compound  symmetry  system  theory  remark  result
InCuYTbC  Pmm2  2 + 2 superlattice  r²SCAN  -  density of states within about 0.4 eV of the Fermi energy 0.739 states/eV per atom; spin polarisation in the vicinity of the Fermi level -12.56 %; maximum local spin moment 5.933 Bohr magnetons
Pt₆Sr₂BC  P4mm  2 + 2 superlattice  vdW-DF3-opt1  -  density of states within about 0.4 eV of the Fermi energy 0.280 states/eV per atom
WB₂  R3̄m  -  MGGAC  -  density of states within about 0.4 eV of the Fermi energy 0.269 states/eV per atom
Ga₂Al₂CoFe₂  Fmmm  1 + 1 superlattice  PBEsol  doubtful: the average over energy may be far from the value at the Fermi level itself, and can even change the other way  density of states within about 0.4 eV of the Fermi energy 0.709 states/eV per atom
Ag₂AuS₂  I4/mmm  -  PBEsol+SOC  -  density of states within about 0.4 eV of the Fermi energy 0.207 states/eV per atom
IrCoTi₈  P2₁/m  2 + 2 superlattice  SG4  -  density of states within about 0.4 eV of the Fermi energy 1.269 states/eV per atom
Ir2Co3  I4/mmm  -  PBEsol  -  density of states within about 0.4 eV of the Fermi energy 1.338 states/eV per atom; spin polarisation in the vicinity of the Fermi level -11.01 %; maximum local spin moment 1.456 Bohr magnetons
YCaS₂  P4/mmm  -  r²SCAN  -  density of states within about 0.4 eV of the Fermi energy 0.278 states/eV per atom
V₅Nb₅Ta₂  P2/m  1 + 1 superlattice  r²SCAN  -  density of states within about 0.4 eV of the Fermi energy 1.456 states/eV per atom
NbS₂  R3̄m  -  GFN1-xTB (tight binding)  -  density of states within about 0.4 eV of the Fermi energy 0.905 states/eV per atom
InCdZr₆  F4₁32  2 + 2 superlattice  r²SCAN  doubtful: the average over energy may be far from the value at the Fermi level itself, and can even change the other way  density of states within about 0.4 eV of the Fermi energy 0.911 states/eV per atom
In2S  R-3m  -  r²SCAN  -  density of states within about 0.4 eV of the Fermi energy 0.302 states/eV per atom
Ir₂NiSi₂  P3̄m1  -  PBEsol  -  density of states within about 0.4 eV of the Fermi energy 0.455 states/eV per atom
Zn₂NiCoSc₂  Pmma  1 + 1 superlattice  r²SCAN  -  density of states within about 0.4 eV of the Fermi energy 0.786 states/eV per atom
VCrSnC  P-3m1  -  MS-B86bl  -  density of states within about 0.4 eV of the Fermi energy 0.645 states/eV per atom; spin polarisation in the vicinity of the Fermi level 15.31 %; maximum local spin moment 1.475 Bohr magnetons
ordered CaPd₂Sn₀.₅Ge₀.₅Si  P4mm  2 + 2 superlattice  PBEsol  -  density of states within about 0.4 eV of the Fermi energy 0.504 states/eV per atom
Fe₇ZrHf  Cm  1 + 1 superlattice  PBEsol  -  density of states within about 0.4 eV of the Fermi energy 1.052 states/eV per atom; spin polarisation in the vicinity of the Fermi level -20.66 %; maximum local spin moment 2.126 Bohr magnetons
NiPt₂PdSiGe  P3m1  4 + 4 superlattice  PBEsol  -  density of states within about 0.4 eV of the Fermi energy 0.341 states/eV per atom
AuIn2  P63/mmc  -  r²SCAN+SOC  -  density of states within about 0.4 eV of the Fermi energy 0.359 states/eV per atom
Ir₇Ni₂CoFe₂  Cmm2  2 + 2 superlattice  r²SCAN  -  density of states within about 0.4 eV of the Fermi energy 1.031 states/eV per atom; spin polarisation in the vicinity of the Fermi level -5.66 %; maximum local spin moment 3.176 Bohr magnetons
PdNiCo₄Zr₄  Pmmn  2 + 2 superlattice  r²SCAN  -  density of states within about 0.4 eV of the Fermi energy 0.967 states/eV per atom
Pt₂NiCoRu₂V₂  Pmmm  1 + 1 superlattice  PBEsol  -  density of states within about 0.4 eV of the Fermi energy 0.911 states/eV per atom
TiCr₂Se₄  C2/m  -  r²SCAN  -  density of states within about 0.4 eV of the Fermi energy 0.291 states/eV per atom; spin polarisation in the vicinity of the Fermi level 85.95 %; maximum local spin moment 3.430 Bohr magnetons
Al₂Zn₂Y  P4/nmm  -  r²SCAN  -  density of states within about 0.4 eV of the Fermi energy 0.249 states/eV per atom